Simulation summary

Task: estimate the LAK on r2SCAN geometries result for a Zn atom (neighbours O at 1.94, 1.94, 2.12, 2.16 and 2.49 Å; nearest metal Zn at 2.89 Å; 4.74 Å from the defect) at an O vacancy (charge +1; the missing O was bonded to 1 In, 1 Ga and 2 Zn; nearest metals Ga at 1.9 Å, Zn at 2.2 Å, Zn at 2.3 Å, In at 2.5 Å and Zn at 3.3 Å) in amorphous InGaZnO4 (remark: a learned potential made the glass; it may ionize in a larger cell; this form is never the stable one in HSE06).
Answer: spin-up minus spin-down s-electron count in the atomic PAW sphere 0.006 electrons, α minus β p-electron population in the atom's PAW sphere 0.004 electrons and n_d↑ − n_d↓ in the atom's PAW sphere 0.001 electrons